Calculated properties

- As1 Ca2 O6 V1 (I4/m): DFT-LDA (remark: doubtful: it includes the strain energy of another functional's geometry) formation energy per atom -2.53 eV per atom